Task: estimate the r²SCAN+U+rVV10 result for KSrCoBr5 (#15).
Answer: magnetic moment 0.00 μB per atom